* FeTiAs (P-62m): PBEsol+SOC density of states within about 0.2 eV of the Fermi level 0.917 states/eV per atom, largest spin moment on one atom 2.020 μB, largest orbital moment on one atom, in size 0.061 μB
* LaTeSe2O (P4/nmm, No. 129), biaxially strained by +2.25% in the (001) plane: HSE06 density of states within about 0.2 eV of the Fermi level 0.141 states/eV per atom
* Hf2Ir2Co2InGa (P-4m2, No. 115), biaxially strained by -1% in the (001) plane: r2SCAN density of states within about 0.2 eV of the Fermi level 0.602 states/eV per atom, energy relative to the unstrained cell 3.618 meV/atom, mean in-plane stress, positive in tension -3.646 GPa
* Ag3Al5 (Pmmm, No. 47): MS-PBEl density of states within about 0.2 eV of the Fermi level 0.323 states/eV per atom
* MoRh3Al2 (P4/mmm, No. 123), +0.75% [001] uniaxial strain: PBEsol (remark: doubtful: the average over energy may be far from the value at the Fermi level itself, and can even change the other way) density of states within about 0.2 eV of the Fermi level 0.405 states/eV per atom
* Ni3AuSn3 (Cm, No. 8): r2SCAN density of states within about 0.2 eV of the Fermi level 0.465 states/eV per atom
* BaTi2AlO6 (Cm, No. 8), +1% [001] uniaxial strain: PBEsol density of states within about 0.2 eV of the Fermi level 0.311 states/eV per atom, spin polarisation near the Fermi level 77.31 %, largest spin moment on one atom 0.525 μB, energy relative to the unstrained cell 0.905 meV/atom, uniaxial stress, positive in tension 2.822 GPa
* Ba3Au4In2 (C2/m, No. 12), -2.4% [010] uniaxial strain, lateral dimensions fixed: r2SCAN density of states within about 0.2 eV of the Fermi level 0.610 states/eV per atom, uniaxial stress, positive in tension -1.519 GPa
* Sc2Ni4SiGeC2 (Amm2): r2SCAN (remark: doubtful: the average over energy may be far from the value at the Fermi level itself, and can even change the other way) density of states within about 0.2 eV of the Fermi level 0.694 states/eV per atom
* Ag7Cu2 (I4/mmm, No. 139): BEEF-vdW density of states within about 0.2 eV of the Fermi level 0.271 states/eV per atom
* CsHfBr3 (P63/mmc, No. 194): PBEsol density of states within about 0.2 eV of the Fermi level 0.530 states/eV per atom
* Mn3PdNi4 (I4/mmm): vdW-DF2 density of states within about 0.2 eV of the Fermi level 1.124 states/eV per atom, spin polarisation near the Fermi level 7.59 %, largest spin moment on one atom 3.273 μB
* Ni5AuIn2 (I4/mmm), on the lattice of CoNi5In2: HSE06 (remark: doubtful: it relaxed to a cell whose proportions differ from the given one's by over 8%) density of states within about 0.2 eV of the Fermi level 0.196 states/eV per atom, spin polarisation near the Fermi level 26.06 %, shear modulus (Hill average) 43.33 GPa, Young's modulus (Hill average) 119.4 GPa, elastic constant C11 282.8 GPa, elastic constant C12 65.57 GPa
* Ti2NbSb (Ama2, No. 40): r2SCAN density of states within about 0.2 eV of the Fermi level 1.320 states/eV per atom
* RbAg3I6 (Cmmm, No. 65): WC density of states within about 0.2 eV of the Fermi level 0.512 states/eV per atom
* Co3Ni (P63/mmc, No. 194), -0.8% [1-100] uniaxial strain: PBEsol+SOC density of states within about 0.2 eV of the Fermi level 0.680 states/eV per atom, largest spin moment on one atom 1.612 μB, largest orbital moment on one atom, in size 0.066 μB
* AgCo2Sn4 (R-3m, No. 166): r2SCAN (remark: doubtful) density of states within about 0.2 eV of the Fermi level 0.526 states/eV per atom
* ZrNi2Si2 (I4/mmm), +6.75% shear strain between [100] and [001]: r²SCAN+rVV10 density of states within about 0.2 eV of the Fermi level 0.541 states/eV per atom, energy relative to the unstrained cell 20.66 meV/atom, shear stress 7.277 GPa
* Ti3RuZn2 (P4/mmm, No. 123), +3% [001] uniaxial strain, lateral dimensions fixed: r2SCAN density of states within about 0.2 eV of the Fermi level 0.451 states/eV per atom, energy relative to the unstrained cell 6.405 meV/atom, uniaxial stress, positive in tension 4.916 GPa
* TiTa5Ge3 (R3, No. 146): LDA density of states within about 0.2 eV of the Fermi level 0.474 states/eV per atom
* Hf4Ru3Co (Pmmm, No. 47), lattice fixed to that of Hf4Fe3Co: PBEsol density of states within about 0.2 eV of the Fermi level 0.541 states/eV per atom
* FeMnPt3Ni (P4mm, No. 99), pressure: 2 GPa: r2SCAN (remark: not the ground state) density of states within about 0.2 eV of the Fermi level 0.861 states/eV per atom, spin polarisation near the Fermi level -62.94 %, largest spin moment on one atom 3.996 μB
* Ni3S (C2/m): optB88-vdW density of states within about 0.2 eV of the Fermi level 0.962 states/eV per atom
* Gd2MoO2 (I4/mmm, No. 139), +1% [001] uniaxial strain: PBEsol density of states within about 0.2 eV of the Fermi level 0.756 states/eV per atom, spin polarisation near the Fermi level -76.95 %, largest spin moment on one atom 6.802 μB, energy relative to the unstrained cell 0.422 meV/atom, uniaxial stress, positive in tension 0.553 GPa
* Ag4Au5Zn (P2/m, No. 10): r2SCAN density of states within about 0.2 eV of the Fermi level 0.263 states/eV per atom, shear modulus (Hill average) 22.66 GPa, Young's modulus (Hill average) 64.11 GPa, Poisson's ratio (Hill average) 0.415, longitudinal speed of sound in a polycrystal 3.285 km/s, transverse speed of sound in a polycrystal 1.254 km/s
* MgPd4Ag4 (I4/mmm, No. 139), biaxially strained by -1.5% in the (110) plane: PBEsol density of states within about 0.2 eV of the Fermi level 0.364 states/eV per atom, energy relative to the unstrained cell 3.156 meV/atom, mean in-plane stress, positive in tension -2.317 GPa
* Na2ScTiO4 (P2/m, No. 10), lattice fixed to that of Na2ScCrO4: r2SCAN density of states within about 0.2 eV of the Fermi level 0.268 states/eV per atom, spin polarisation near the Fermi level 98.50 %, largest spin moment on one atom 0.787 μB
* zinc polonide (Fm-3m, No. 225): HSE06 density of states within about 0.2 eV of the Fermi level 0.458 states/eV per atom, mean Fermi velocity 7.373 10⁵ m/s, shear modulus (Hill average) 19.93 GPa, Young's modulus (Hill average) 53.09 GPa, energy relative to the zinc blende structure 282.7 meV/atom, Poisson's ratio (Hill average) 0.332
* RuCo2NiAl4 (P4/mmm, No. 123): HSE06 density of states within about 0.2 eV of the Fermi level 0.218 states/eV per atom, spin polarisation near the Fermi level 10.37 %, largest spin moment on one atom 1.262 μB
* CaIrGaSn (Cmc21, No. 36), pressure: 1 GPa: rev-vdW-DF2 density of states within about 0.2 eV of the Fermi level 0.474 states/eV per atom
* Co4Pd3Fe2 (C2/m): r2SCAN density of states within about 0.2 eV of the Fermi level 0.630 states/eV per atom, spin polarisation near the Fermi level -60.71 %, largest spin moment on one atom 3.181 μB
* BaSrTaNbO6 (F-43m, No. 216): HSE06 density of states within about 0.2 eV of the Fermi level 0.230 states/eV per atom